DFT results

Within our DFT code (LDA), a gate stack of TiN, 1.2 nm of HfO2 and 0.4 nm of interfacial SiO2 with 2 aluminum atom(s) incorporated in the cap plane and 1 nitrogen atom(s) in the oxygen plane is found to have a VGS(th) of 0.00448 V, a log10(JG) of 1.70 A/cm², an effective work function of the gate electrode (Φm,eff) of 4.19 eV and a W_sep of 5.70 J/m².

TiC on 2.8 nm HfO2 and 0.6 nm SiO2, oxygen plane with 3 vacant, contact plane with 4 vacant was studied in VASP (PBE), where its VGS(th) equals 0.852 V, its log10(JG) equals -13.2 A/cm², its Qch/q equals 0.0016 10¹²/cm² and its effective work function of the gate electrode (Φm,eff) equals 5.07 eV.

Within drift-diffusion with the PBEsol/HSE06 barrier, the MoC gate electrode on 2.5-nm-thick HfO2 and 0.7-nm-thick SiO2 with a capping plane containing 2 Sc and a contact plane containing 1 Nb is found to have a VGS(th) of 0.259 V and a Qch/q of 5.89 10¹²/cm².